Calculated properties

With rev-vdW-DF2, we obtain for SiH2CH2CHCH2(ads) → CH2CHCH2(ads) + SiH2(ads) on NiSi(010) (Ni–Si termination, axis order b < a < c) a transition-state C–Si bond length for the bond being broken of 2.26 Å, a TS imaginary mode frequency with a frozen slab (absolute value) of 167 cm^-1, a net Bader charge on the adsorbate in the activated complex of -1.13 e and a zero-point energy correction to the forward activation energy of -0.06 eV.

With rev-vdW-DF2, we obtain for SiICH3* → CH3* + SiI* on the Si-terminated C49-TiSi2(021) surface (a < c < b) a transition-state C–Si bond length for the bond being broken of 2.14 Å, a TS imaginary mode frequency with a frozen slab (absolute value) of 249 cm^-1, a net Bader charge on the adsorbate in the activated complex of -0.37 e and a zero-point energy correction to the forward activation energy of -0.06 eV.